| Crystal | Case | Functional | VBM depth below vacuum [eV] |
|---|---|---|---|
| SrSiAs2 | thin (110)-oriented layer, slab thickness of about 10 Å, surface indexed in the ordered cell | HSE06 | 4.62 |